Computed values

crystal; space group; case; theory; frequency of the lowest Γ-point optical mode (negative values denote imaginary frequencies) [cm^-1]
Ge3CO8; P1; on the lattice of Si3CO8; DFT (PBEsol); 29.32
CaScLi2Ga2; No. 164; -; PET-OMat-S (machine-learned potential); 87.64